Computed values

According to r2SCAN+rVV10, polar orthorhombic (Pca21) HfO2 with La on 12.5% of the cation sites and Ta on 12.5% of the cation sites (σ = 0, single SQS configuration, Hf24La4Ta4O64) (remark: the polar phase is strongly distorted) has a density of 9.775 g/cm³ and an effective polar phonon frequency of 241 cm-1. According to r2SCAN+rVV10, layer-doped t-ZrO2 (P42/nmc, Y cation fraction 12.5%, adjacent cation planes parallel to the polar phase's ac plane filled in succession, charge compensated by vacancies on 3.12% of the O sublattice) (no external stress, supercell composition Zr28Y4O62) (remark: the tetragonal cell is distorted, and is tetragonal only on average) has a density of 5.959 g/cm³ and an effective polar phonon frequency of 250 cm-1.